DFT results

compound, symmetry, system, theory, remark, result, experimental value
orthorhombic Mn3Ba4O10, #64, -, r2SCAN+U, -, average linear thermal expansion coefficient at 1000 K 12.9 ppm/°C, -
tetragonal CuAg2AsS4, #82, -, r2SCAN, -, pressure coefficient of the highest-frequency mode 7.5 cm-1/GPa; mode Grüneisen parameter γ of the highest optical phonon 1.39; lowest mode Grüneisen constant from 50 cm-1 upwards 0.7; elastic bulk modulus 65 GPa, -
Ba5Bi2O2, P4/mmm, -, r2SCAN+rVV10, -, per-axis rms displacement of Ba atoms from equilibrium at 0 K 0.044 Å; per-axis rms displacement of Bi atoms from equilibrium at 0 K 0.039 Å; per-axis rms displacement of O atoms from equilibrium at 0 K 0.070 Å, -
6H-RuBaO3, -, -, r2SCAN, -, average self-force constant of Ba 88 N/m; average self-force constant of Ru 409 N/m; average self-force constant of O 150 N/m, -
orthorhombic Ga2SrSe2S2, #66, at 300 K, r2SCAN+rVV10, -, "lattice thermal conductivity κL in the a direction 4.7 W/(m·K); κL,b 2.4 W/(m·K); LTC along the c-axis 2.3 W/(m·K)", -
HfNI, R-3m, -, HSE06 with spin–orbit coupling, -, relaxation-time-normalized electrical conductivity of the undoped crystal parallel to the a axis at 900 K 0.0041 ×10¹⁸ per Ω m s; undoped conductivity σ along lattice vector c divided by scattering time τ at 900 K 0.00031 ×10¹⁸ per Ω m s, -
MgBeSe2, Cm, -, r2SCAN, signs depend on the cell's orientation, EO coefficient r53 -0.09 pm/V; EO coefficient r21 -0.06 pm/V; EO coefficient r51 -0.06 pm/V; EO coefficient r31 0.06 pm/V, -
CdMoTeO6, P-421m, -, r2SCAN+rVV10, -, E_hull 9 meV per atom; cohesive energy per atom 4.67 eV/atom; ρ 5.76 g cm⁻³; E_form (SOC) -1.673 eV/atom, "density 5.59 g/cm³ (tetragonal, directly measured density)"
rhombohedral BaZr4P6O24, #148, valence-band holes, r2SCAN with spin–orbit coupling, "The holes are so heavy that they may hop rather than move in bands, which the calculation assumes", Seebeck coefficient at 900 K and a carrier concentration of 1e+18 cm⁻³ 863 uV/K; Seebeck coefficient at 900 K and a carrier concentration of 1e+19 cm⁻³ 664 uV/K; Seebeck coefficient at 900 K and a carrier concentration of 1e+20 cm⁻³ 466 uV/K; Seebeck coefficient at 900 K and a carrier concentration of 1e+21 cm⁻³ 268 uV/K, -
tetragonal Hg4Te2SeS, #121, -, r2SCAN+rVV10, -, percent a-axis strain at 1% volumetric strain 0.32; percent expansion of the c axis for 1% volume expansion 0.36, -
cubic Y2SrO4, #227, -, r2SCAN, -, per-axis rms displacement of Sr atoms from equilibrium at 298 K 0.081 Å; per-axis rms displacement of Y atoms from equilibrium at 298 K 0.071 Å; per-axis rms displacement of O atoms from equilibrium at 298 K 0.083 Å, -
SrNiC2, Amm2, -, HSE06 with spin–orbit coupling, -, Seebeck coefficient at zero doping and 300 K with 1/τ(E) ∝ DOS(E) 516 uV/K; Seebeck coefficient at zero doping and 600 K with 1/τ(E) ∝ DOS(E) 247 uV/K; Seebeck coefficient at zero doping and 900 K with 1/τ(E) ∝ DOS(E) 142 uV/K, -